formula, functional, remark, result
cubic CoSi₂(111) on a rhombohedral MgCN₂(011̄2) substrate, r2SCAN+rVV10, this method failed a lab check: work of separation, work of separation W_sep 0.60 J/m²
Rh(111) on BaO-ended BaTiO3(001) (cubic perovskite structure), r2SCAN+rVV10, this method failed a lab check: a work of adhesion's change between two substrates, work of separation W_sep 0.77 J/m²; work of adhesion (capped at twice the metal surface energy) 0.77 J/m²; contact angle (CA) 135 deg
hexagonal AuSn(101̄1) on a c-BN(110) substrate, r2SCAN+rVV10, this method failed a lab check: work of separation, work of separation W_sep 0.51 J/m²
tetragonal Ta₃B₂(110) on a fcc Pt(111) substrate, r2SCAN+rVV10, -, work of separation W_sep 5.84 J/m²; minimum distance across the interface d_min 2.48 angstrom; work function difference (film minus the substrate) -0.88 eV
hexagonal ScB₂(0001) on a rhombohedral InSe(0001) substrate, r2SCAN+rVV10, this method failed a lab check: work of separation, work of separation W_sep 2.19 J/m²
"cubic InP(110) on a tetragonal AgInS₂(110) substrate, lattice match 2", r2SCAN+rVV10, -, ideal work of separation 1.38 J/m²; closest atomic contact across the interface 2.41 angstrom; interfacial dipole shift -0.37 eV
trigonal MgAl₂C₂(101̄1) on an orthorhombic Sr₂Si(001) substrate, r2SCAN+rVV10, -, work of separation W_sep 0.96 J/m²; minimum distance across the interface d_min 2.68 angstrom; interface dipole potential step ΔV 0.72 eV
P63/mmc AgCoO2(0001) on R-3 CaPtF6(01-12), r2SCAN+rVV10, -, work of separation W_sep 0.68 J/m²; minimum distance across the interface d_min 2.43 angstrom; interface dipole potential step ΔV -1.93 eV